Computed values

PBE predicts that Hf3Si3N8 (space group P-6) has a lowest optical phonon frequency at Γ (imaginary shown as negative) of 27.30 cm⁻¹ and a mean electronic dielectric constant ε∞ of 5.524.